Computed values

Within RPBE//r2SCAN+rVV10, the reaction Hf(NH2)3* + F* + NH3(g) → Hf(NH2)4* + HF(g) at a top Hf atom (originally bonded to 6 F; already out on the surface, 6.3 Å from its lattice site) on F-terminated m-HfO2(-111) (18.3 F nm⁻²) (in a rebuilt form of the surface, 1.31 nm² cell) (remark: not checked against measurements; the surface has many rebuilt forms, and lower ones may exist; the surface is metastable, as it has a lower form) is found to have a reaction energy ΔE for taking up the ligand of 1.06 eV.
Within rev-vdW-DF2//r2SCAN+rVV10, the reaction Al* + F* + HI(g) → AlI* + HF(g) at a top Al atom (originally bonded to 6 F) on alpha-AlF3 (01-12), 6-fold coordinated site (1.92 nm² cell) (remark: not checked against measurements) is found to have a reaction energy ΔE for taking up the ligand of 0.51 eV.